DFT results

According to DFT-r2SCAN, BaCu4O4 in P4/nbm (remark: the magnetic order is undecided) has a largest atomic magnetic moment of 0.37 Bohr magnetons, a volume magnetization μ_0M of 0.18 T, an abs((N_↑ − N_↓)/(N_↑ + N_↓)) at E_F of 95 % and an E(lowest non-FM order) − E(FM) of 0.0 meV per magnetic atom.